Simulation summary

Task: estimate the scalar-relativistic r2SCAN result for a neutral Be atom interacting with a neutral Se atom in vacuum (most stable electronic state found).
Answer: ΔE from the lowest to the next-lowest electronic configuration found at R = 0.125 Å 0.36 eV, ΔE from the lowest to the next-lowest electronic configuration found at R = 0.15 Å 0.83 eV, ΔE from the lowest to the next-lowest electronic configuration found at R = 0.25 Å 0.98 eV and ΔE from the lowest to the next-lowest electronic configuration found at R = 0.3 Å 0.94 eV

Q: What does scalar-relativistic r2SCAN give for a neutral Li atom interacting with a neutral Nb atom in vacuum (most stable electronic state found)?
A: The ΔE from the lowest to the next-lowest electronic configuration found at R = 0.1 Å is 0.59 eV, the ΔE from the lowest to the next-lowest electronic configuration found at R = 0.125 Å is 0.49 eV, the ΔE from the lowest to the next-lowest electronic configuration found at R = 0.15 Å is 0.35 eV, the ΔE from the lowest to the next-lowest electronic configuration found at R = 0.2 Å is 0.19 eV, the ΔE from the lowest to the next-lowest electronic configuration found at R = 0.25 Å is 0.13 eV and the ΔE from the lowest to the next-lowest electronic configuration found at R = 0.3 Å is 0.03 eV.

Q: What does scalar-relativistic r2SCAN give for a neutral Cu atom interacting with a neutral Ba atom in vacuum (most stable electronic state found)?
A: The ΔE from the lowest to the next-lowest electronic configuration found at R = 1.6 Å is 0.33 eV, the ΔE from the lowest to the next-lowest electronic configuration found at R = 1.8 Å is 0.30 eV, the ΔE from the lowest to the next-lowest electronic configuration found at R = 2 Å is 0.04 eV, the ΔE from the lowest to the next-lowest electronic configuration found at R = 2.2 Å is 0.21 eV and the ΔE from the lowest to the next-lowest electronic configuration found at R = 2.4 Å is 0.42 eV.

Task: estimate the scalar-relativistic r2SCAN result for a neutral Re atom interacting with a neutral Bi atom in vacuum (most stable electronic state found).
Answer: ΔE from the lowest to the next-lowest electronic configuration found at R = 0.45 Å 0.96 eV, ΔE from the lowest to the next-lowest electronic configuration found at R = 0.5 Å 0.53 eV, ΔE from the lowest to the next-lowest electronic configuration found at R = 1.5 Å 0.27 eV, ΔE from the lowest to the next-lowest electronic configuration found at R = 1.6 Å 0.91 eV, ΔE from the lowest to the next-lowest electronic configuration found at R = 1.8 Å 0.46 eV and ΔE from the lowest to the next-lowest electronic configuration found at R = 2 Å 0.50 eV

Task: estimate the scalar-relativistic r2SCAN result for an isolated pair of neutral Rb and I atoms (lowest electronic state found).
Answer: ΔE from the lowest to the next-lowest electronic configuration found at R = 0.4 Å 0.67 eV, ΔE from the lowest to the next-lowest electronic configuration found at R = 0.5 Å 0.21 eV, ΔE from the lowest to the next-lowest electronic configuration found at R = 0.6 Å 0.49 eV, ΔE from the lowest to the next-lowest electronic configuration found at R = 0.7 Å 0.79 eV, ΔE from the lowest to the next-lowest electronic configuration found at R = 0.8 Å 0.74 eV and ΔE from the lowest to the next-lowest electronic configuration found at R = 0.9 Å 0.70 eV

Q: What does scalar-relativistic r2SCAN give for a neutral N atom interacting with a neutral As atom in vacuum (most stable electronic state found)?
A: The ΔE from the lowest to the next-lowest electronic configuration found at R = 0.4 Å is 0.61 eV, the ΔE from the lowest to the next-lowest electronic configuration found at R = 0.45 Å is 0.12 eV, the ΔE from the lowest to the next-lowest electronic configuration found at R = 0.5 Å is 0.20 eV, the ΔE from the lowest to the next-lowest electronic configuration found at R = 0.6 Å is 0.70 eV, the ΔE from the lowest to the next-lowest electronic configuration found at R = 0.7 Å is 0.12 eV and the ΔE from the lowest to the next-lowest electronic configuration found at R = 0.8 Å is 0.33 eV.

Task: estimate the scalar-relativistic r2SCAN result for a neutral Al atom interacting with a neutral In atom in vacuum (most stable electronic state found).
Answer: ΔE from the lowest to the next-lowest electronic configuration found at R = 1.4 Å 0.93 eV, ΔE from the lowest to the next-lowest electronic configuration found at R = 2 Å 0.98 eV, ΔE from the lowest to the next-lowest electronic configuration found at R = 2.2 Å 0.87 eV and ΔE from the lowest to the next-lowest electronic configuration found at R = 2.4 Å 0.46 eV

Task: estimate the scalar-relativistic r2SCAN result for a neutral Rb atom interacting with a neutral La atom in vacuum (most stable electronic state found).
Answer: ΔE from the lowest to the next-lowest electronic configuration found at R = 0.35 Å 0.55 eV, ΔE from the lowest to the next-lowest electronic configuration found at R = 0.6 Å 0.14 eV, ΔE from the lowest to the next-lowest electronic configuration found at R = 0.7 Å 0.36 eV, ΔE from the lowest to the next-lowest electronic configuration found at R = 0.8 Å 0.69 eV, ΔE from the lowest to the next-lowest electronic configuration found at R = 0.9 Å 0.07 eV and ΔE from the lowest to the next-lowest electronic configuration found at R = 1 Å 0.34 eV

Q: What does scalar-relativistic r2SCAN give for a neutral Nb atom interacting with a neutral Tc atom in vacuum (most stable electronic state found)?
A: The ΔE from the lowest to the next-lowest electronic configuration found at R = 0.7 Å is 0.03 eV, the ΔE from the lowest to the next-lowest electronic configuration found at R = 0.8 Å is 0.44 eV, the ΔE from the lowest to the next-lowest electronic configuration found at R = 0.9 Å is 0.87 eV, the ΔE from the lowest to the next-lowest electronic configuration found at R = 1 Å is 0.85 eV, the ΔE from the lowest to the next-lowest electronic configuration found at R = 1.1 Å is 0.72 eV and the ΔE from the lowest to the next-lowest electronic configuration found at R = 1.2 Å is 0.62 eV.

Task: estimate the scalar-relativistic r2SCAN result for a neutral Ag atom interacting with a neutral Lu atom in vacuum (most stable electronic state found).
Answer: ΔE from the lowest to the next-lowest electronic configuration found at R = 1.5 Å 0.22 eV, ΔE from the lowest to the next-lowest electronic configuration found at R = 1.6 Å 0.06 eV, ΔE from the lowest to the next-lowest electronic configuration found at R = 1.8 Å 0.16 eV, ΔE from the lowest to the next-lowest electronic configuration found at R = 2 Å 0.37 eV, ΔE from the lowest to the next-lowest electronic configuration found at R = 2.2 Å 0.52 eV and ΔE from the lowest to the next-lowest electronic configuration found at R = 2.4 Å 0.57 eV

Q: What does scalar-relativistic r2SCAN give for a neutral Sb atom interacting with a neutral I atom in vacuum (most stable electronic state found)?
A: The ΔE from the lowest to the next-lowest electronic configuration found at R = 0.9 Å is 0.30 eV, the ΔE from the lowest to the next-lowest electronic configuration found at R = 1 Å is 0.95 eV and the ΔE from the lowest to the next-lowest electronic configuration found at R = 1.1 Å is 0.98 eV.

Q: What does scalar-relativistic r2SCAN give for a neutral Kr atom interacting with a neutral Xe atom in vacuum (most stable electronic state found)?
A: The ΔE from the lowest to the next-lowest electronic configuration found at R = 1 Å is 0.62 eV, the ΔE from the lowest to the next-lowest electronic configuration found at R = 1.1 Å is 0.54 eV, the ΔE from the lowest to the next-lowest electronic configuration found at R = 1.2 Å is 0.15 eV, the ΔE from the lowest to the next-lowest electronic configuration found at R = 1.3 Å is 0.70 eV, the ΔE from the lowest to the next-lowest electronic configuration found at R = 1.4 Å is 0.01 eV and the ΔE from the lowest to the next-lowest electronic configuration found at R = 1.5 Å is 0.60 eV.

Q: What does scalar-relativistic r2SCAN give for a neutral V atom interacting with a neutral Au atom in vacuum (most stable electronic state found)?
A: The ΔE from the lowest to the next-lowest electronic configuration found at R = 1 Å is 0.97 eV, the ΔE from the lowest to the next-lowest electronic configuration found at R = 1.1 Å is 0.78 eV, the ΔE from the lowest to the next-lowest electronic configuration found at R = 1.2 Å is 0.27 eV, the ΔE from the lowest to the next-lowest electronic configuration found at R = 1.3 Å is 0.25 eV, the ΔE from the lowest to the next-lowest electronic configuration found at R = 1.4 Å is 0.69 eV and the ΔE from the lowest to the next-lowest electronic configuration found at R = 1.5 Å is 0.73 eV.

Task: estimate the scalar-relativistic r2SCAN result for a neutral Ru atom interacting with a neutral Pt atom in vacuum (most stable electronic state found).
Answer: ΔE from the lowest to the next-lowest electronic configuration found at R = 0.4 Å 0.46 eV, ΔE from the lowest to the next-lowest electronic configuration found at R = 0.45 Å 0.37 eV, ΔE from the lowest to the next-lowest electronic configuration found at R = 0.5 Å 0.19 eV, ΔE from the lowest to the next-lowest electronic configuration found at R = 0.6 Å 0.18 eV, ΔE from the lowest to the next-lowest electronic configuration found at R = 0.7 Å 0.38 eV and ΔE from the lowest to the next-lowest electronic configuration found at R = 0.8 Å 0.19 eV

Task: estimate the scalar-relativistic r2SCAN result for a neutral Si atom interacting with a neutral Pt atom in vacuum (most stable electronic state found).
Answer: ΔE from the lowest to the next-lowest electronic configuration found at R = 0.3 Å 0.61 eV, ΔE from the lowest to the next-lowest electronic configuration found at R = 0.35 Å 0.48 eV, ΔE from the lowest to the next-lowest electronic configuration found at R = 0.6 Å 0.52 eV, ΔE from the lowest to the next-lowest electronic configuration found at R = 0.7 Å 0.51 eV, ΔE from the lowest to the next-lowest electronic configuration found at R = 0.8 Å 0.37 eV and ΔE from the lowest to the next-lowest electronic configuration found at R = 0.9 Å 0.87 eV

Q: What does scalar-relativistic r2SCAN give for a neutral Cs atom interacting with a neutral Ta atom in vacuum (most stable electronic state found)?
A: The ΔE from the lowest to the next-lowest electronic configuration found at R = 1.8 Å is 0.89 eV, the ΔE from the lowest to the next-lowest electronic configuration found at R = 2 Å is 0.32 eV, the ΔE from the lowest to the next-lowest electronic configuration found at R = 2.2 Å is 0.10 eV, the ΔE from the lowest to the next-lowest electronic configuration found at R = 2.4 Å is 0.13 eV, the ΔE from the lowest to the next-lowest electronic configuration found at R = 2.6 Å is 0.03 eV and the ΔE from the lowest to the next-lowest electronic configuration found at R = 2.8 Å is 0.20 eV.

Q: What does scalar-relativistic r2SCAN give for an isolated pair of neutral Cl and Cs atoms (lowest electronic state found)?
A: The ΔE from the lowest to the next-lowest electronic configuration found at R = 1.1 Å is 0.55 eV, the ΔE from the lowest to the next-lowest electronic configuration found at R = 1.2 Å is 0.33 eV, the ΔE from the lowest to the next-lowest electronic configuration found at R = 1.3 Å is 0.28 eV, the ΔE from the lowest to the next-lowest electronic configuration found at R = 1.4 Å is 0.43 eV, the ΔE from the lowest to the next-lowest electronic configuration found at R = 1.5 Å is 0.70 eV and the ΔE from the lowest to the next-lowest electronic configuration found at R = 1.6 Å is 0.78 eV.

Q: What does scalar-relativistic r2SCAN give for a neutral Rh atom interacting with a neutral Hg atom in vacuum (most stable electronic state found)?
A: The ΔE from the lowest to the next-lowest electronic configuration found at R = 2 Å is 0.02 eV, the ΔE from the lowest to the next-lowest electronic configuration found at R = 2.2 Å is 0.19 eV, the ΔE from the lowest to the next-lowest electronic configuration found at R = 2.4 Å is 0.10 eV and the ΔE from the lowest to the next-lowest electronic configuration found at R = 2.6 Å is 0.04 eV.

Q: What does scalar-relativistic r2SCAN give for a neutral C atom interacting with a neutral Fe atom in vacuum (most stable electronic state found)?
A: The ΔE from the lowest to the next-lowest electronic configuration found at R = 0.1 Å is 0.42 eV, the ΔE from the lowest to the next-lowest electronic configuration found at R = 0.125 Å is 0.48 eV, the ΔE from the lowest to the next-lowest electronic configuration found at R = 0.15 Å is 0.41 eV, the ΔE from the lowest to the next-lowest electronic configuration found at R = 0.2 Å is 0.07 eV, the ΔE from the lowest to the next-lowest electronic configuration found at R = 0.25 Å is 0.20 eV and the ΔE from the lowest to the next-lowest electronic configuration found at R = 0.3 Å is 0.23 eV.

Q: What does scalar-relativistic r2SCAN give for a neutral F atom interacting with a neutral Co atom in vacuum (most stable electronic state found)?
A: The ΔE from the lowest to the next-lowest electronic configuration found at R = 0.8 Å is 0.25 eV, the ΔE from the lowest to the next-lowest electronic configuration found at R = 0.9 Å is 0.71 eV, the ΔE from the lowest to the next-lowest electronic configuration found at R = 1 Å is 0.99 eV, the ΔE from the lowest to the next-lowest electronic configuration found at R = 1.1 Å is 0.94 eV, the ΔE from the lowest to the next-lowest electronic configuration found at R = 1.2 Å is 0.57 eV and the ΔE from the lowest to the next-lowest electronic configuration found at R = 1.3 Å is 0.22 eV.

Q: What does scalar-relativistic r2SCAN give for a neutral Zr atom interacting with a neutral Lu atom in vacuum (most stable electronic state found)?
A: The ΔE from the lowest to the next-lowest electronic configuration found at R = 0.9 Å is 0.74 eV, the ΔE from the lowest to the next-lowest electronic configuration found at R = 1 Å is 0.70 eV, the ΔE from the lowest to the next-lowest electronic configuration found at R = 1.1 Å is 0.34 eV, the ΔE from the lowest to the next-lowest electronic configuration found at R = 1.2 Å is 0.42 eV, the ΔE from the lowest to the next-lowest electronic configuration found at R = 1.3 Å is 0.57 eV and the ΔE from the lowest to the next-lowest electronic configuration found at R = 1.4 Å is 0.09 eV.

Task: estimate the scalar-relativistic r2SCAN result for an isolated pair of neutral Ti and Zr atoms (lowest electronic state found).
Answer: ΔE from the lowest to the next-lowest electronic configuration found at R = 0.25 Å 0.53 eV, ΔE from the lowest to the next-lowest electronic configuration found at R = 0.3 Å 0.02 eV, ΔE from the lowest to the next-lowest electronic configuration found at R = 0.35 Å 0.36 eV, ΔE from the lowest to the next-lowest electronic configuration found at R = 0.4 Å 0.70 eV, ΔE from the lowest to the next-lowest electronic configuration found at R = 0.45 Å 0.36 eV and ΔE from the lowest to the next-lowest electronic configuration found at R = 1 Å 0.16 eV

Task: estimate the scalar-relativistic r2SCAN result for a neutral Ar atom interacting with a neutral Cr atom in vacuum (most stable electronic state found).
Answer: ΔE from the lowest to the next-lowest electronic configuration found at R = 0.35 Å 0.62 eV, ΔE from the lowest to the next-lowest electronic configuration found at R = 0.4 Å 0.93 eV, ΔE from the lowest to the next-lowest electronic configuration found at R = 0.7 Å 0.50 eV, ΔE from the lowest to the next-lowest electronic configuration found at R = 0.9 Å 0.28 eV, ΔE from the lowest to the next-lowest electronic configuration found at R = 1 Å 0.73 eV and ΔE from the lowest to the next-lowest electronic configuration found at R = 1.5 Å 0.77 eV

Q: What does scalar-relativistic r2SCAN give for a neutral Mn atom interacting with a neutral Br atom in vacuum (most stable electronic state found)?
A: The ΔE from the lowest to the next-lowest electronic configuration found at R = 0.25 Å is 0.22 eV, the ΔE from the lowest to the next-lowest electronic configuration found at R = 0.3 Å is 0.02 eV, the ΔE from the lowest to the next-lowest electronic configuration found at R = 0.35 Å is 0.55 eV, the ΔE from the lowest to the next-lowest electronic configuration found at R = 0.4 Å is 0.14 eV, the ΔE from the lowest to the next-lowest electronic configuration found at R = 0.45 Å is 0.32 eV and the ΔE from the lowest to the next-lowest electronic configuration found at R = 0.5 Å is 0.33 eV.

Q: What does scalar-relativistic r2SCAN give for an isolated pair of neutral C and Mn atoms (lowest electronic state found)?
A: The ΔE from the lowest to the next-lowest electronic configuration found at R = 0.125 Å is 0.95 eV, the ΔE from the lowest to the next-lowest electronic configuration found at R = 0.15 Å is 0.84 eV, the ΔE from the lowest to the next-lowest electronic configuration found at R = 0.2 Å is 0.75 eV, the ΔE from the lowest to the next-lowest electronic configuration found at R = 0.25 Å is 0.84 eV, the ΔE from the lowest to the next-lowest electronic configuration found at R = 0.3 Å is 0.95 eV and the ΔE from the lowest to the next-lowest electronic configuration found at R = 0.35 Å is 0.98 eV.

Task: estimate the scalar-relativistic r2SCAN result for an isolated pair of neutral P and Rh atoms (lowest electronic state found).
Answer: ΔE from the lowest to the next-lowest electronic configuration found at R = 1.3 Å 0.03 eV, ΔE from the lowest to the next-lowest electronic configuration found at R = 1.4 Å 0.22 eV, ΔE from the lowest to the next-lowest electronic configuration found at R = 1.5 Å 0.32 eV, ΔE from the lowest to the next-lowest electronic configuration found at R = 1.6 Å 0.32 eV, ΔE from the lowest to the next-lowest electronic configuration found at R = 1.8 Å 0.17 eV and ΔE from the lowest to the next-lowest electronic configuration found at R = 2 Å 0.06 eV

Q: What does scalar-relativistic r2SCAN give for an isolated pair of neutral Zn and Re atoms (lowest electronic state found)?
A: The ΔE from the lowest to the next-lowest electronic configuration found at R = 2.2 Å is 0.26 eV, the ΔE from the lowest to the next-lowest electronic configuration found at R = 2.4 Å is 0.05 eV and the ΔE from the lowest to the next-lowest electronic configuration found at R = 2.6 Å is 0.18 eV.

Task: estimate the scalar-relativistic r2SCAN result for a system of two uncharged Ba atoms in free space (most stable electronic state found).
Answer: ΔE from the lowest to the next-lowest electronic configuration found at R = 3 Å 0.27 eV and ΔE from the lowest to the next-lowest electronic configuration found at R = 3.25 Å 0.22 eV

Q: What does scalar-relativistic r2SCAN give for an isolated pair of neutral Ne and Hf atoms (lowest electronic state found)?
A: The ΔE from the lowest to the next-lowest electronic configuration found at R = 2 Å is 0.04 eV, the ΔE from the lowest to the next-lowest electronic configuration found at R = 2.2 Å is 0.02 eV, the ΔE from the lowest to the next-lowest electronic configuration found at R = 2.4 Å is 0.02 eV, the ΔE from the lowest to the next-lowest electronic configuration found at R = 2.6 Å is 0.02 eV, the ΔE from the lowest to the next-lowest electronic configuration found at R = 2.8 Å is 0.01 eV and the ΔE from the lowest to the next-lowest electronic configuration found at R = 3 Å is 0.01 eV.

Q: What does scalar-relativistic r2SCAN give for a neutral Ni atom interacting with a neutral Zn atom in vacuum (most stable electronic state found)?
A: The ΔE from the lowest to the next-lowest electronic configuration found at R = 1.4 Å is 0.50 eV, the ΔE from the lowest to the next-lowest electronic configuration found at R = 1.5 Å is 0.53 eV, the ΔE from the lowest to the next-lowest electronic configuration found at R = 1.6 Å is 0.39 eV, the ΔE from the lowest to the next-lowest electronic configuration found at R = 1.8 Å is 0.22 eV, the ΔE from the lowest to the next-lowest electronic configuration found at R = 2 Å is 0.26 eV and the ΔE from the lowest to the next-lowest electronic configuration found at R = 2.2 Å is 0.21 eV.

Q: What does scalar-relativistic r2SCAN give for a neutral Se atom interacting with a neutral Xe atom in vacuum (most stable electronic state found)?
A: The ΔE from the lowest to the next-lowest electronic configuration found at R = 2.8 Å is 0.42 eV, the ΔE from the lowest to the next-lowest electronic configuration found at R = 3 Å is 0.69 eV, the ΔE from the lowest to the next-lowest electronic configuration found at R = 3.25 Å is 0.38 eV and the ΔE from the lowest to the next-lowest electronic configuration found at R = 3.5 Å is 0.20 eV.

Task: estimate the scalar-relativistic r2SCAN result for an isolated pair of neutral Be and Cl atoms (lowest electronic state found).
Answer: ΔE from the lowest to the next-lowest electronic configuration found at R = 0.07 Å 0.01 eV, ΔE from the lowest to the next-lowest electronic configuration found at R = 0.1 Å 0.43 eV, ΔE from the lowest to the next-lowest electronic configuration found at R = 0.125 Å 0.44 eV, ΔE from the lowest to the next-lowest electronic configuration found at R = 0.25 Å 0.65 eV, ΔE from the lowest to the next-lowest electronic configuration found at R = 0.3 Å 0.08 eV and ΔE from the lowest to the next-lowest electronic configuration found at R = 0.35 Å 0.34 eV